Computed values

With dielectric-dependent range-separated hybrid r2SCAN, we obtain for an adatom of Sn on free-standing monolayer 2H-WS2 (remark: a charge is only barely stable; such values missed their lab check) a trap level E_t − E_v (+1/+2) of 0.12 eV, a trap depth E_c − E_t (+1/+2) of 2.81 eV and a vacuum-referenced (+2/+1) charge transition level of -6.31 eV.

Calculations on B on N's site in ScAl7N8 (Cm) (an ordered alloy, on the 2a site with 4 Al neighbours at a mean 1.94 Å) with DD-RSH-CAM (remark: an unsure finite-size correction; a charge may not be stable) yield a trap level E_t − E_v (+5/+6) of 1.43 eV and a trap depth E_c − E_t (+5/+6) of 4.58 eV.

With DD-r2SCAN, we obtain for a Bi–Se defect pair (Bi_Si–Se_Si) in c-Si (in its lowest form at each charge) a trap level E_t − E_v (0/+1) of 0.90 eV, a d(E_T − E_V)/dp, +1/0 level of -5 meV/GPa and a pressure coefficient of the energy separation from the (+1/0) level up to the CBM of -12 meV/GPa.

With DD-RSH-CAM, we obtain for Rh on Sb's site in orthorhombic Sb2Se3 (Pnma) (on the 4c site with 5 Se neighbours at a mean 2.84 Å) (remark: less sure for a partly filled d or f shell; a charge may not be stable) a trap level E_t − E_v (-4/-1) of 1.28 eV and a trap depth E_c − E_t (-4/-1) of 0.09 eV.